Simulation summary

Formula & Space group & Case & Theory & Remark & Result \\
\hline
Co4Sc5Sb & P4/mmm, no. 123 & - & HSE06 & doubtful: it relaxed to a cell whose proportions differ from the given one's by over 8% & average volume per atom 18 Å³ per atom \\
ordered Al0.4Ga0.6P0.8As0.2 & R3m, no. 160 & - & PBEsol & - & average electron effective mass 0.35 m_0 \\
SnCoCuAg & Pmmm, no. 47 & +3% shear, axes [010] and [100] & HSE06 & - & wavenumber of the lowest-lying optical phonon at the Brillouin zone centre (negative if imaginary) 72.62 cm^-1 \\
GaNi6Mg & P4/mmm, no. 123 & - & PBEsol & - & DOS within ~0.2 eV of E_F 0.986 states/eV per atom; near-E_F spin polarization -45.08 %; polycrystalline shear modulus in the Voigt-Reuss-Hill approximation 79.89 GPa; aggregate Young's modulus Y (VRH) 208.2 GPa; c11 232.1 GPa; c12 144.7 GPa \\